Calculated properties

Ir$_2$SbAsS$_2$ (P2$_1$, #4) (strained +4.5% in shear between [100] and [010]) was studied in DFT-HSE06, where its mean distance to the nearest neighbour equals 2.384 Å, its shortest distance from Ir to its first shell of neighbours equals 2.373 Å and its longest distance from Ir to its first shell of neighbours equals 2.564 Å.
Within HISS+SOC, LuCuO$_2$ (R-3m, #166) is found to have a calculated smallest direct gap of 4.659 eV.
Within DFT-r2SCAN, SnSTe (Cm, #8) is found to have a density of states within about 0.4 eV of the Fermi level of 0.230 states/eV per atom.
Cr3Fe (P63/mmc) was studied in AM05, where its density of states within about 0.2 eV of the Fermi level equals 1.890 states/eV per atom.
Within DFT-HSE06, CsCl-type RhIn (Pm-3m) (-0.5% biaxial strain in the (110) plane) is found to have a density of states within about 0.2 eV of the Fermi level of 0.334 states/eV per atom and a mean Fermi velocity of 7.606 10⁵ m/s.
Within DFT-PBEsol, ordered Mg$_{0.2}$Zn$_{0.8}$S$_{0.2}$Se$_{0.8}$ (I-4m2, #119) is found to have a volume of 22.4 Å³/atom.
Within DFT-PBEsol, ScLiAlSn (Pmmm, #47) (remark: without LO-TO splitting) is found to have a highest zone-center phonon of 369 cm-1.
Within DFT-PBEsol, Ca$_3$LaNP$_2$ (Immm, #71) is found to have an electron effective mass of 0.30 m_e.
Within DFT-r2SCAN, KH2OCl (Pmma) is found to have a shear modulus (Hill average) of 6.14 GPa, a Young's modulus (Hill average) of 16.55 GPa, a Poisson's ratio (Hill average) of 0.347, a longitudinal speed of sound in a polycrystal of 3.964 km/s and a transverse speed of sound in a polycrystal of 1.918 km/s.
Li$_3$BiTe$_4$ (I4/mmm, #139) was studied in PET-MAD-S 1.6 (machine-learned potential), where its lowest optical phonon at the zone centre (negative if imaginary) equals -33.98 cm⁻¹.
WRu$_8$ (I4/mmm, #139) was studied in PET-OMat-S (machine-learned potential), where its elastic constant C44 equals 207.0 GPa, its Poisson's ratio (Hill average) equals 0.278, its longitudinal speed of sound in a polycrystal equals 6.127 km/s, its transverse speed of sound in a polycrystal equals 3.399 km/s and its elastic Debye temperature equals 466.7 K.
Within MACE-MPA-0 (machine-learned potential), CaFeIrGe$_2$ (I-4m2, #119) (biaxial ε$_∥$ = -0.75%, (100) plane) is found to have a volume of 17.4 Å³/atom.
TiTa2W5 (Pm) was studied in DFT-HSE06, where its density of states within about 0.2 eV of the Fermi level equals 0.731 states/eV per atom.
Within BEEF-vdW, CrFe$_2$Co (I-4m2, #119) (remark: doubtful) is found to have a formation energy of 0.08 eV/atom.
Within PET-MAD-S 1.6 (machine-learned potential), Pd$_3$In (Pm-3m, #221) is found to have a bulk modulus of 137 GPa.
TiMnO3 (R3c) was studied in DFT-r2SCAN, where its calculated smallest direct gap equals 1.658 eV.